InSb2Se4Br (C2/m) by a calculation of effective masses (r2SCAN on HSE06+D3's structure, without spin-orbit coupling) -> hole mass in the lightest direction 0.38 mₑ, hole mass in the heaviest direction 2.02 mₑ, holes' distance to the next band at their edge 0.45 eV, electrons' least distance to the next band, among the states near their edge 0.17 eV, holes' least distance to the next band, among the states near their edge 0.18 eV
YSnSbO6 (P42nm) by a calculation of effective masses (r2SCAN on HSE06's structure, without spin-orbit coupling) -> hole mass in the lightest direction 2.19 mₑ, hole mass in the heaviest direction 2.25 mₑ, holes' distance to the next band at their edge 0.52 eV, electrons' least distance to the next band, among the states near their edge 1.70 eV, holes' least distance to the next band, among the states near their edge 0.20 eV, distance from the electrons' edge to the other spin's 0.00 eV
LiGe2BrCl2 (P-3m1) by r2SCAN+D4 -> hole mass in the lightest direction 0.44 mₑ, holes' distance to the next band at their edge 0.00 eV, mean electron mass within the layers 0.05 mₑ
BaSrO2 (R-3m) by a calculation of effective masses (r2SCAN on HSE06's structure, without spin-orbit coupling) -> hole mass in the lightest direction 0.88 mₑ, hole mass in the heaviest direction 2.16 mₑ, holes' distance to the next band at their edge 0.35 eV, electrons' least distance to the next band, among the states near their edge 0.88 eV, holes' least distance to the next band, among the states near their edge 0.10 eV, distance from the electrons' edge to the other spin's 0.00 eV
Bi1 Ca1 Li1 (Pnma) by a calculation of effective masses (r2SCAN on HSE06+D3's structure, without spin-orbit coupling) -> hole mass in the lightest direction 0.10 mₑ, hole mass in the heaviest direction 0.62 mₑ, holes' distance to the next band at their edge 0.25 eV, electrons' least distance to the next band, among the states near their edge 0.00 eV, holes' least distance to the next band, among the states near their edge 0.20 eV, mean mass of the heavier carrier in r2SCAN 0.48 mₑ
O6 Pb1 Si1 Te1 (P312) by a calculation of effective masses (r2SCAN on HSE06's structure, without spin-orbit coupling) -> hole mass in the lightest direction 0.42 mₑ, hole mass in the heaviest direction 1.03 mₑ, holes' distance to the next band at their edge 1.46 eV, electrons' least distance to the next band, among the states near their edge 2.31 eV, holes' least distance to the next band, among the states near their edge 1.27 eV, distance from the electrons' edge to the other spin's 0.00 eV
Hf1 Li1 N1 O1 (Pmmn) by a calculation of effective masses (r2SCAN on HSE06's structure, without spin-orbit coupling) -> hole mass in the lightest direction 0.17 mₑ, hole mass in the heaviest direction 4.07 mₑ, holes' distance to the next band at their edge 0.28 eV, electrons' least distance to the next band, among the states near their edge 1.09 eV, holes' least distance to the next band, among the states near their edge 0.22 eV, distance from the electrons' edge to the other spin's 0.00 eV
Cu1 Li1 Se3 Sn1 (Cm) by a calculation of effective masses (r2SCAN on HSE06's structure, without spin-orbit coupling) -> hole mass in the lightest direction 0.29 mₑ, hole mass in the heaviest direction 18.81 mₑ, holes' distance to the next band at their edge 0.70 eV, electrons' least distance to the next band, among the states near their edge 2.08 eV, holes' least distance to the next band, among the states near their edge 0.21 eV, mean mass of the heavier carrier in r2SCAN 0.76 mₑ
monoclinic zinc diarsenide by a calculation of effective masses (r2SCAN on HSE06's structure, without spin-orbit coupling) -> hole mass in the lightest direction 0.13 mₑ, hole mass in the heaviest direction 6.12 mₑ, holes' distance to the next band at their edge 0.49 eV, electrons' least distance to the next band, among the states near their edge 0.46 eV, holes' least distance to the next band, among the states near their edge 0.00 eV, distance from the electrons' edge to the other spin's 0.00 eV [experiment: hole mass 2.45 m_e (monoclinic)]
O6 Po1 Ti2 (P-31m) by a calculation of effective masses (r2SCAN on HSE06's structure, without spin-orbit coupling) -> hole mass in the lightest direction 0.45 mₑ, hole mass in the heaviest direction 0.62 mₑ, holes' distance to the next band at their edge 1.54 eV, electrons' least distance to the next band, among the states near their edge 0.39 eV, holes' least distance to the next band, among the states near their edge 1.44 eV
WMoTe4 (P-6m2) by a calculation of effective masses (r2SCAN on HSE06+D3's structure, without spin-orbit coupling) -> hole mass in the lightest direction 0.54 mₑ, hole mass in the heaviest direction 4.23 mₑ, holes' distance to the next band at their edge 0.22 eV, electrons' least distance to the next band, among the states near their edge 0.51 eV, holes' least distance to the next band, among the states near their edge 0.14 eV
K4NaAlS4 (I222) by a calculation of effective masses (r2SCAN on HSE06's structure, without spin-orbit coupling) -> hole mass in the lightest direction 2.26 mₑ, hole mass in the heaviest direction 17.37 mₑ, holes' distance to the next band at their edge 0.27 eV, least vertical distance from the electrons' band to the next, near its edge, in r2SCAN 1.55 eV, holes' least distance to the next band, among the states near their edge 0.11 eV, distance from the electrons' edge to the other spin's 0.00 eV
tetragonal Sr2CaWO6 by a calculation of effective masses (r2SCAN on HSE06's structure, without spin-orbit coupling) -> hole mass in the lightest direction 3.61 mₑ, hole mass in the heaviest direction 14.77 mₑ, holes' distance to the next band at their edge 0.29 eV, electrons' least distance to the next band, among the states near their edge 0.66 eV, holes' least distance to the next band, among the states near their edge 0.01 eV
Be1 Ge1 N2 (P-4m2) by a calculation of effective masses (r2SCAN on HSE06's structure, without spin-orbit coupling) -> hole mass in the lightest direction 0.74 mₑ, hole mass in the heaviest direction 0.94 mₑ, holes' distance to the next band at their edge 0.13 eV, electrons' least distance to the next band, among the states near their edge 0.21 eV, holes' least distance to the next band, among the states near their edge 0.07 eV
Li5Al3Si2P2 (P-4m2) by a calculation of effective masses (r2SCAN on HSE06's structure, without spin-orbit coupling) -> hole mass in the lightest direction 0.33 mₑ, hole mass in the heaviest direction 0.57 mₑ, holes' distance to the next band at their edge 0.00 eV, electrons' least distance to the next band, among the states near their edge 0.02 eV, holes' least distance to the next band, among the states near their edge 0.00 eV, distance from the electrons' edge to the other spin's 0.00 eV
Ag2Se (silver selenide) (P4/nmm) by a calculation of effective masses (r2SCAN on HSE06's structure, without spin-orbit coupling) -> hole mass in the lightest direction 0.61 mₑ, hole mass in the heaviest direction 0.80 mₑ, holes' distance to the next band at their edge 0.00 eV, electrons' least distance to the next band, among the states near their edge 0.51 eV, holes' least distance to the next band, among the states near their edge 0.00 eV, mean mass of the heavier carrier in r2SCAN 0.66 mₑ [experiment: Ag2Se (P212121): hole mass 0.54 m_e]
Cd1 Ge1 O5 Si1 (C2/c) by a calculation of effective masses (r2SCAN on HSE06's structure, without spin-orbit coupling) -> hole mass in the lightest direction 1.84 mₑ, hole mass in the heaviest direction 36.25 mₑ, holes' distance to the next band at their edge 0.37 eV, electrons' least distance to the next band, among the states near their edge 2.49 eV, holes' least distance to the next band, among the states near their edge 0.08 eV
B8 barium oxide by a calculation of effective masses (r2SCAN on HSE06's structure, without spin-orbit coupling) -> hole mass in the lightest direction 1.591 mₑ, hole mass in the heaviest direction 1.836 mₑ, holes' distance to the next band at their edge 0.87 eV
ZnGe2Se3 (R3m) by r2SCAN+rVV10 -> hole mass in the lightest direction 0.39 mₑ, hole mass in the heaviest direction 0.92 mₑ, density-of-states mass of the holes 2.37 mₑ, holes' distance to the next band at their edge 1.07 eV, holes' least distance to the next band, among the states near their edge 0.55 eV, distance from the holes' edge to the other spin's 0.00 eV
AgNO3·H2O (C2) by r2SCAN+D4 -> hole mass in the lightest direction 1.12 mₑ, holes' distance to the next band at their edge 0.06 eV, mean hole mass within the layers 1.71 mₑ
S1 Se1 Si1 (Ima2) by a calculation of effective masses (r2SCAN on HSE06's structure, without spin-orbit coupling) -> hole mass in the lightest direction 1.01 mₑ, hole mass in the heaviest direction 43.51 mₑ, density-of-states mass of the holes 6.07 mₑ, holes' distance to the next band at their edge 1.14 eV, holes' least distance to the next band, among the states near their edge 0.95 eV
PbTiO3 (lead titanate) (Amm2) by a calculation of effective masses (r2SCAN on HSE06's structure, without spin-orbit coupling) -> hole mass in the lightest direction 0.31 mₑ, hole mass in the heaviest direction 0.89 mₑ, holes' distance to the next band at their edge 1.79 eV, electrons' least distance to the next band, among the states near their edge 0.33 eV, holes' least distance to the next band, among the states near their edge 1.67 eV
As2 Mg2 Zn1 (P3m1) by a calculation of effective masses (r2SCAN on HSE06's structure, without spin-orbit coupling) -> hole mass in the lightest direction 0.15 mₑ, hole mass in the heaviest direction 1.35 mₑ, holes' distance to the next band at their edge 0.15 eV, electrons' least distance to the next band, among the states near their edge 1.10 eV, holes' least distance to the next band, among the states near their edge 0.06 eV, distance from the electrons' edge to the other spin's 0.00 eV
As1 Be1 Li1 (Pnma) by a calculation of effective masses (r2SCAN on HSE06's structure, without spin-orbit coupling) -> hole mass in the lightest direction 0.30 mₑ, hole mass in the heaviest direction 1.91 mₑ, holes' distance to the next band at their edge 0.06 eV, electrons' least distance to the next band, among the states near their edge 0.00 eV, holes' least distance to the next band, among the states near their edge 0.00 eV, mean mass of the heavier carrier in r2SCAN 0.58 mₑ
CuBr-IV (P4/nmm) by a calculation of effective masses (r2SCAN on HSE06+D3's structure, without spin-orbit coupling) -> hole mass in the lightest direction 1.44 mₑ, hole mass in the heaviest direction 1.84 mₑ, holes' distance to the next band at their edge 0.00 eV, electrons' least distance to the next band, among the states near their edge 2.72 eV, holes' least distance to the next band, among the states near their edge 0.00 eV [experiment: CuBr (F-43m): hole mass 1.4 m_e (from emission band temperature shift, exciton-electron collision emission)]
AgCuGa2Se4 (I-4) by a calculation of effective masses (r2SCAN on HSE06's structure, without spin-orbit coupling) -> hole mass in the lightest direction 0.48 mₑ, hole mass in the heaviest direction 0.97 mₑ, holes' distance to the next band at their edge 0.17 eV, electrons' least distance to the next band, among the states near their edge 1.84 eV, holes' least distance to the next band, among the states near their edge 0.09 eV, mean mass of the heavier carrier in r2SCAN 0.73 mₑ
As1 Mg1 Na1 (P4/nmm) by a calculation of effective masses (r2SCAN on HSE06's structure, without spin-orbit coupling) -> hole mass in the lightest direction 0.49 mₑ, hole mass in the heaviest direction 2.68 mₑ, holes' distance to the next band at their edge 0.00 eV, electrons' least distance to the next band, among the states near their edge 0.44 eV, holes' least distance to the next band, among the states near their edge 0.00 eV, mean mass of the heavier carrier in r2SCAN 0.67 mₑ
Ruddlesden-Popper barium orthoplumbate by a calculation of effective masses (r2SCAN on HSE06's structure, without spin-orbit coupling) -> hole mass in the lightest direction 1.88 mₑ, hole mass in the heaviest direction 2.15 mₑ, holes' distance to the next band at their edge 0.05 eV, electrons' least distance to the next band, among the states near their edge 2.74 eV, holes' least distance to the next band, among the states near their edge 0.00 eV
NaCl-type gallium nitride by a calculation of effective masses (r2SCAN on HSE06's structure, without spin-orbit coupling) -> hole mass in the lightest direction 0.63 mₑ, hole mass in the heaviest direction 0.63 mₑ, holes' distance to the next band at their edge 2.30 eV, electrons' least distance to the next band, among the states near their edge 5.00 eV, holes' least distance to the next band, among the states near their edge 0.95 eV [experiment: GaN (wurtzite, P63mc): hole mass 0.8 m_e (approximate)]
double perovskite Sr2ZnTeO6 (I4/m) by a calculation of effective masses (r2SCAN on HSE06's structure, without spin-orbit coupling) -> hole mass in the lightest direction 1.61 mₑ, hole mass in the heaviest direction 2.77 mₑ, holes' distance to the next band at their edge 0.36 eV, electrons' least distance to the next band, among the states near their edge 3.62 eV, holes' least distance to the next band, among the states near their edge 0.00 eV
Ga1 Ge1 P3 Zn1 (Cm) by a calculation of effective masses (r2SCAN on HSE06's structure, without spin-orbit coupling) -> hole mass in the lightest direction 0.14 mₑ, hole mass in the heaviest direction 10.26 mₑ, holes' distance to the next band at their edge 0.32 eV, electrons' least distance to the next band, among the states near their edge 0.92 eV, holes' least distance to the next band, among the states near their edge 0.25 eV, mean mass of the heavier carrier in r2SCAN 0.33 mₑ
K1 Nb1 S2 (P63/mmc) by a calculation of effective masses (r2SCAN on HSE06's structure, without spin-orbit coupling) -> hole mass in the lightest direction 0.39 mₑ, hole mass in the heaviest direction 0.67 mₑ, holes' distance to the next band at their edge 0.78 eV, electrons' least distance to the next band, among the states near their edge 0.00 eV, holes' least distance to the next band, among the states near their edge 0.55 eV, mean mass of the heavier carrier in r2SCAN 0.90 mₑ